Formula, Space group, Theory, Result
trigonal NbVC, "P3m1, No. 156", GGA-PBE, enthalpy of formation -0.48 eV/atom
MoRuNiAl, P4mm, MACE-MPA-0 (machine-learned potential), Voigt–Reuss–Hill shear modulus 89.47 GPa; VRH-averaged elastic modulus E 232.7 GPa; stiffness matrix element C11 323.6 GPa; stiffness matrix element C12 103.7 GPa; stiffness matrix element C13 159.7 GPa; stiffness matrix element C33 255.0 GPa